Calculated properties

| Crystal | Symmetry | Case | Theory | Remark | Formation energy E_f [eV] |
|---|---|---|---|---|---|
| Al2CuPt3 | #123 | V_Cu^0 center, 24-atom cell, from the pure elements | DFT-PBEsol | - | 0.98 |
| GaBa5Si2 | #140 | Si_i^0 center, 32-atom cell, from the pure elements | r2SCAN+SOC | doubtful: it includes the strain energy of another functional's geometry | 0.18 |
| Pt2SnNbS8 | #12 | Sn_Pt^0 center, 24-atom cell, from the pure elements | DFT-HSE06 | doubtful: it includes the strain energy of another functional's geometry | 0.01 |
| Y3LaAs4 | #65 | La_i^0 center, 32-atom cell, from the pure elements | DFT-PBEsol | - | 3.32 |
| TiCo7 | Fm-3m | neutral Co vacancy (next to 12 Co), 32-atom cell, Ti-rich | PET-OMat-S (machine-learned potential) | - | 2.16 |
| Zr2Sn2S3Se5 | P3m1 | neutral Se vacancy (site 5 of 5), 36-atom cell, from the pure elements | r2SCAN+rVV10 | - | 3.51 |
| CdK2AsH | #11 | Cd_i^0 center, 30-atom cell, from the pure elements | DFT-HSE06 | - | 1.76 |
| Ag2Na4PSb | #38 | V_P^0 center, 32-atom cell, from the pure elements | DFT-HSE06 | doubtful: it includes the strain energy of another functional's geometry | 2.18 |
| BaSrRhGe | R3m | neutral Ba vacancy, 28-atom cell, from the pure elements | DFT-HSE06 | doubtful: it includes the strain energy of another functional's geometry | 1.90 |
| WGa3In3O12 | #146 | Ga_In^0 center, 38-atom cell, from the pure elements | DFT-PBEsol | - | -0.36 |
| AlCu5Ag6 | #38 | V_Ag^0 center (next to 6 Ag and 6 Cu), 36-atom cell, from the pure elements | DFT-PBEsol | - | 1.08 |
| BiLuBa2O6 | #225 | V_Ba^0 center, 30-atom cell, from the pure elements | DFT-HSE06 | doubtful: it includes the strain energy of another functional's geometry | 10.67 |
| Al7Ag2Ca3 | #166 | V_Ca^0 center (16-fold site), 48-atom cell, from the pure elements | MACE-MPA-0 (machine-learned potential) | - | 2.20 |
| Engel's salt (KMgH9C2O10) | - | V_O^0 center (site 4 of 5), 46-atom cell, from the pure elements | DFT-PBEsol | - | 4.74 |
| TaWSSe3 | P-3m1 | neutral S vacancy, 36-atom cell, from the pure elements | DFT-HSE06 | doubtful: it includes the strain energy of another functional's geometry | 3.84 |
| Pt3IrZr2Si4 | #115 | Ir_Zr^0 center, 40-atom cell, from the pure elements | DFT-r2SCAN | - | 4.40 |
| CdZn3Te4 | P1 | neutral Zn vacancy (site 1 of 3), 32-atom cell, from the pure elements | DFT-HSE06 | doubtful: it includes the strain energy of another functional's geometry | 3.34 |
| NiCeB4 | #139 | V_Ce^0 center (20-fold site), 24-atom cell, from the pure elements | N12 | doubtful: it includes the strain energy of another functional's geometry | 6.73 |
| InPd3Nb12 | #47 | V_Nb^0 center (site 5 of 5), 32-atom cell, from the pure elements | mBEEF | doubtful: it includes the strain energy of another functional's geometry | 2.44 |
| ReIn6O12 | #148 | H_i^0 center, 38-atom cell, from the pure elements | DFT (LDA) | doubtful: it includes the strain energy of another functional's geometry | -0.17 |
| Zr2Te | C2/m | neutral Zr vacancy (next to 5 Te and 8 Zr), 36-atom cell, Zr-rich | DFT-PBEsol | - | 1.93 |
| Sc4As2SeS | #10 | N_i^0 center, 32-atom cell, from the pure elements | DFT-HSE06 | doubtful: it includes the strain energy of another functional's geometry | 0.68 |
| Ni9CeSi2 | #141 | Ni_Si^0 center, 24-atom cell, from the pure elements | SevenNet-0 (machine-learned potential) | - | 1.90 |
| Al6CuTi7 | #10 | O_i^0 center, 28-atom cell, from the pure elements | DFT-PBEsol | - | -3.73 |
| Ag3Cs3P2 | #166 | V_Cs^0 center (14-fold site), 32-atom cell, from the pure elements | DFT-HSE06 | doubtful: it includes the strain energy of another functional's geometry | 1.92 |
| Nb4Ti2CN5 | #1 | V_Ti^0 center (next to 6 N), 36-atom cell, from the pure elements | DFT-HSE06 | doubtful: it includes the strain energy of another functional's geometry | 2.19 |
| In3Pt2Y2 | #12 | In_Pt^0 center, 28-atom cell, from the pure elements | DFT-r2SCAN | - | 1.88 |
| MgLaPd | P-62m | neutral Mg-on-La antisite, 27-atom cell, from the pure elements | DFT-PBEsol | - | 0.73 |
| ordered Sc0.75Ga0.25N | #12 | V_Ga^0 center, 32-atom cell, from the pure elements | DFT-PBEsol | doubtful | 5.59 |
| Rh7Nb3 | #2 | Nb_Rh^0 center (site 1 of 4), 30-atom cell, Nb-rich | DFT (LDA) | doubtful: it includes the strain energy of another functional's geometry | 0.10 |
| AuPd8Ca3 | #8 | V_Pd^0 center (site 1 of 4), 36-atom cell, from the pure elements | DFT-PBEsol | - | 1.36 |
| Sn4PdPtCa2 | #38 | V_Pd^0 center, 32-atom cell, from the pure elements | MS-PBEl | doubtful: it includes the strain energy of another functional's geometry | 2.04 |